trigonal Pt3Rh4Se13 (space group P3); r²SCAN+rVV10; volume: 19.9 Å³/atom